First-principles data

the gas-phase dissociative electron attachment e⁻ + SiMe(NHMe) → SiMe⁻ + NHMe by ωB97M-V//ωB97X-D3(BJ) (remark: not checked against measurements) => thermochemical threshold energy at 0 K 3.64 eV
reaction CHF2OCH3(g) + e⁻ → CHF2O⁺(g, rearranged) + CH3(g) + 2e⁻, parent molecule: difluoromethyl methyl ether by CCSD(T)//ωB97X-D3(BJ) => thermochemical threshold energy at 0 K 11.28 eV
the gas-phase dissociative electron attachment e⁻ + Mo(NtBu)(NMe2)2 → Mo(NtBu)(NMe2) + NMe2⁻ by B2GP-PLYP-D3(BJ)//ωB97X-D3(BJ) (remark: not checked against measurements; a ground state's spin is unsure) => thermochemical threshold energy at 0 K 2.98 eV
the gas-phase dissociative ionization e⁻ + n-C6H14 → CH3CH2CH2CH2CH2 + CH3⁺ + 2 e⁻, parent molecule: hexane by B2GP-PLYP-D3(BJ)//ωB97X-D3(BJ) (remark: this method's mean absolute error is over its lab check's limit) => thermochemical threshold energy at 0 K 13.46 eV
appearance of Cl⁺ from gaseous ZnCl(NiPr2) under electron impact (co-products: Zn(NiPr2) + 2 e⁻) by ωB97M-V//ωB97X-D3(BJ) (remark: not checked against measurements) => thermochemical threshold energy at 0 K 17.69 eV
gas-phase ion-pair formation e⁻ + CoCl(tmeda) → Co(tmeda)⁺ + Cl⁻ + e⁻, tmeda: tetramethylethylenediamine by PBE0-D3(BJ)//ωB97X-D3(BJ) (remark: not checked against measurements) => thermochemical threshold energy at 0 K 5.90 eV
gas-phase ion-pair formation e⁻ + Si(CH2SiMe3)Cl3 → Si(CH2SiMe3)Cl2⁺ + Cl⁻ + e⁻ by PBE0-D3(BJ)//ωB97X-D3(BJ) (remark: not checked against measurements) => thermochemical threshold energy at 0 K 7.87 eV
gas-phase dissociative ionization e⁻ + TaCl3(OiPr) → TaCl2(OiPr) + Cl⁺ + 2 e⁻ by ωB97M-V//ωB97X-D3(BJ) (remark: not checked against measurements; spin-contaminated) => thermochemical threshold energy at 0 K 17.22 eV
the gas-phase dissociative ionization e⁻ + W(CO)3(N2) → W(CO)2(N2) + CO⁺ + 2 e⁻ by r²SCAN-D4//ωB97X-D3(BJ) (remark: not checked against measurements) => thermochemical threshold energy at 0 K 16.50 eV
gas-phase CO⁺ formation via e⁻ + Mn(CO)3 → Mn(CO)2 + CO⁺ + 2e⁻ by ωB97M-V//ωB97X-D3(BJ) (remark: not checked against measurements) => thermochemical threshold energy at 0 K 15.11 eV
gas-phase DEA reaction SiHClBr2 + e⁻ → SiHClBr + Br⁻ by PBE0-D3(BJ)//ωB97X-D3(BJ) (remark: not checked against measurements) => thermochemical threshold energy at 0 K 0.59 eV
gas-phase dissociative ionization e⁻ + As(OEt)2 → As(OEt) + OEt⁺ (rearranged) + 2 e⁻ by PBE0-D3(BJ)//ωB97X-D3(BJ) (remark: not checked against measurements) => thermochemical threshold energy at 0 K 9.26 eV
gas-phase ion-pair formation e⁻ + Hf(NMe2)(OH)3 → Hf(OH)3⁺ + NMe2⁻ + e⁻ by r²SCAN-D4//ωB97X-D3(BJ) (remark: not checked against measurements) => thermochemical threshold energy at 0 K 9.78 eV
gas-phase dissociative ionization e⁻ + SeHPh → SePh⁺ + H + 2 e⁻ by PBE0-D3(BJ)//ωB97X-D3(BJ) (remark: not checked against measurements) => thermochemical threshold energy at 0 K 11.10 eV
gas-phase EI fragmentation MoBr2(CO)2 + e⁻ → [MoBr(CO)2]⁺ + Br + 2e⁻ by ωB97M-V//ωB97X-D3(BJ) (remark: not checked against measurements; a ground state's spin is unsure) => thermochemical threshold energy at 0 K 11.08 eV
gas-phase dissociative electron attachment e⁻ + MoO2Cl(NEtMe) → MoO2(NEtMe)⁻ + Cl by ωB97M-V//ωB97X-D3(BJ) (remark: not checked against measurements; far from the other functionals) => thermochemical threshold energy at 0 K 2.61 eV
gas-phase dissociative ionization e⁻ + SiMeF → SiMe + F⁺ + 2 e⁻ by B2GP-PLYP-D3(BJ)//ωB97X-D3(BJ) (remark: not checked against measurements) => thermochemical threshold energy at 0 K 23.63 eV
gas-phase dissociative ionization e⁻ + As(iPr)Cl2 → As(iPr)Cl + Cl⁺ + 2 e⁻ by PBE0-D3(BJ)//ωB97X-D3(BJ) (remark: not checked against measurements) => thermochemical threshold energy at 0 K 16.31 eV
gas-phase dissociative attachment (e + SiH3(OAc) → OAc + SiH3⁻) by PBE0-D3(BJ)//ωB97X-D3(BJ) (remark: not checked against measurements) => thermochemical threshold energy at 0 K 3.24 eV
gas-phase DEA reaction C2F5Cl + e⁻ → C2F5⁻ + Cl, parent molecule: chloropentafluoroethane by PBE0-D3(BJ)//ωB97X-D3(BJ) (remark: not checked against measurements) => thermochemical threshold energy at 0 K 1.89 eV
the gas-phase dissociative electron attachment e⁻ + ZrCpMe3 → ZrMe3⁻ + Cp by PBE0-D3(BJ)//ωB97X-D3(BJ) (remark: not checked against measurements) => thermochemical threshold energy at 0 K 3.96 eV
the gas-phase dissociative ionization e⁻ + Ir(Me-amd)(C2H4) → Ir(C2H4)⁺ + Me-amd + 2 e⁻, Me-amd: N,N'-dimethylacetamidinato by r²SCAN-D4//ωB97X-D3(BJ) (remark: not checked against measurements) => thermochemical threshold energy at 0 K 11.13 eV
the gas-phase dissociative electron attachment e⁻ + tBuOH → tBu⁻ + OH, parent molecule: tert-butanol by ωB97M-V//ωB97X-D3(BJ) (remark: not checked against measurements) => thermochemical threshold energy at 0 K 4.17 eV
the gas-phase ion-pair formation e⁻ + W(CF3)F5 → W(CF3)F4⁺ (rearranged) + F⁻ + e⁻ by PBE0-D3(BJ)//ωB97X-D3(BJ) (remark: not checked against measurements) => thermochemical threshold energy at 0 K 10.06 eV
the gas-phase ion-pair formation e⁻ + HfF(NMe2)2 → HfF(NMe2)⁺ + NMe2⁻ + e⁻ by ωB97M-V//ωB97X-D3(BJ) (remark: not checked against measurements) => thermochemical threshold energy at 0 K 9.85 eV
gas-phase EI fragmentation pathway CoCl(CO)2 + e⁻ → [CoCl(CO)]⁺ + CO + 2e⁻ by PBE0-D3(BJ)//ωB97X-D3(BJ) (remark: not checked against measurements) => thermochemical threshold energy at 0 K 9.85 eV
gas-phase ion-pair dissociation e⁻ + NSi2H6 → SiH3NSiH2⁺ + H⁻ + e⁻, parent molecule: disilylaminyl radical by ωB97M-V//ωB97X-D3(BJ) (remark: not checked against measurements) => thermochemical threshold energy at 0 K 9.77 eV
appearance of Br⁺ from gaseous GaBr3(CO) under electron impact (co-products: GaBr2(CO) + 2 e⁻) by PBE0-D3(BJ)//ωB97X-D3(BJ) (remark: not checked against measurements) => thermochemical threshold energy at 0 K 15.33 eV
gas-phase ion-pair dissociation e⁻ + AlBrI2 → AlBrI⁺ + I⁻ + e⁻ by PBE0-D3(BJ)//ωB97X-D3(BJ) (remark: not checked against measurements) => thermochemical threshold energy at 0 K 7.79 eV
the gas-phase ion-pair formation e⁻ + Ga(SiH3)3 → Ga(SiH3)2⁺ + SiH3⁻ + e⁻ by ωB97M-V//ωB97X-D3(BJ) (remark: not checked against measurements) => thermochemical threshold energy at 0 K 7.55 eV
electron-induced heterolytic dissociation CF3CH2CHF2 → CF3CH2⁻ + CHF2⁺ in the gas phase, parent molecule: 1,1,1,3,3-pentafluoropropane by CCSD(T)//ωB97X-D3(BJ) (remark: not checked against measurements) => thermochemical threshold energy at 0 K 11.32 eV
the gas-phase dissociative ionization e⁻ + B(CF3)3 → B(CF3)2 + CF3⁺ + 2 e⁻ by r²SCAN-D4//ωB97X-D3(BJ) (remark: not checked against measurements) => thermochemical threshold energy at 0 K 13.13 eV